## 4H-carborundum [P63mc, No. 186], titanium at the silicon position adjacent to oxygen at the carbon position (Ti_Si–O_C), 4H polytype, charge -1, spin 1/2, on the hexagonal site of C and the quasi-cubic site of Si, about Cs symmetry, nucleus: Si with 3 C at 1.88 to 1.93 Å and 1 Ti at 2.61 Å, 2.61 Å from the atom with the most spin
HSE06 results
remark: the isotropic part lacks core polarization
²⁹Si HFC A_xx (principal value of smallest magnitude): 69.2 MHz
middle principal silicon-29 HFC value by magnitude: 69.9 MHz
largest-magnitude principal value of the ²⁹Si hyperfine tensor: 84.3 MHz